Simulation summary

With r2SCAN, we obtain for an O atom (bonded to 1 In, 2 Ga and 1 Zn; to 2 Ga and 1 Zn without the defect; 2.68 Å from the defect) at an O vacancy holding two H (charge +2; as one H on metal and a hydroxyl; the missing O was bonded to 2 Ga and 2 Zn; nearest metals Zn at 1.5 Å, Ga at 1.9 Å, Zn at 2.2 Å, Ga at 2.3 Å and Ga at 3.3 Å) in amorphous In-Ga-Zn oxide (In:Ga:Zn = 1:3:2) (remark: not checked against measurements; a learned potential made the glass; without the cell's charged background, about 0.2 eV higher per unit of positive charge; with the core hole its sign may differ) an O 1s binding energy shift in the initial-state approximation, relative to the O mean in the pristine film of 0.34 eV and an initial-state contribution to the O 1s binding energy shift, referenced to the same atom with no defect present of 0.17 eV.